Computed values

CsPd₂F₅ [C2/c, #15]; r2SCAN; DOS within ~0.4 eV of EF: 0.491 states/eV per atom
Mg₄Sc₅Al [P4/mmm, #123], neutral Sc antisite on the Al site, supercell size: 40 atoms; PBEsol; DOS within ~0.4 eV of EF: 1.099 states/eV per atom
Cu2SnBi [P-3m1], (10-10) surface, 11.0 Å film; r2SCAN; E_surf: 0.57 J m⁻²
La₄RuAu₃ [Pmm2, #25]; r2SCAN+SOC; ΔHf: -0.77 eV per atom
GaAl6P4As3 [R3m]; HSE06; calculated largest eigenvalue gap in the neighborhood of the Fermi level: 2.035 eV; calculated occupied-unoccupied gap: 2.035 eV
(110)-oriented Zr₅C₂N₃ surface [I4/mmm, #139], 6.9 Å thick; r2SCAN+rVV10; calculated band gap Eg: 0.00 eV
Ni₈Cu [I4/mmm, #139], neutral Cu antisite on the Ni site (next to 1 Cu and 11 Ni), supercell size: 27 atoms; v2-sregTM; DOS within ~0.4 eV of EF: 1.256 states/eV per atom; spin polarisation near the Fermi level: -65.63 %; net magnetic moment of the simulation cell (spin only): 13.08 Bohr magnetons; maximum local spin moment: 0.602 Bohr magnetons
NbMo11Al4 [Amm2], neutral Nb-on-Mo antisite (site 1 of 6), 32-atom cell; r2SCAN; DOS within ~0.4 eV of EF: 0.387 states/eV per atom
Pd₈As₂P [C2/m, #12]; PBEsol; K0: 173 GPa
ordered Hf₀.₅Ti₀.₅SiO₄ [P3, #143], neutral O-site vacancy (site 3 of 4), 36-atom cell, chemical potentials of the pure elements; SevenNet-0 (machine-learned potential); E_form: 5.92 eV
Ba3SnN [P63/mmc]; r2SCAN+SOC; DOS within ~0.2 eV of EF: 0.873 states/eV per atom
SrRuFeO₆ [P312, #149], Os substitutional on Fe, 1 out of 6; r2SCAN+rVV10; substitution energy E_sub: 0.18 eV
WMoIrRh [Pmmm, #47], neutral Ir-site vacancy, 32-atom cell, chemical potentials of the pure elements; PBEsol; E_form: 4.10 eV
Pb2SO4F2 [C2/c], (001) surface, 16.4 Å film; HSE06; E_surf: 0.23 J m⁻²
MgY₂Ga₂ [P4/mbm, #127], neutral Mg-site vacancy, supercell size: 30 atoms; PBEsol; DOS within ~0.4 eV of EF: 0.770 states/eV per atom
NiCu₃Al₆ [P3m1, #156], neutral Al-site vacancy (site 1 of 6), 30-atom cell, chemical potentials of the pure elements; r2SCAN-L (remark: doubtful: it includes the strain energy of another functional's geometry); E_form: 1.15 eV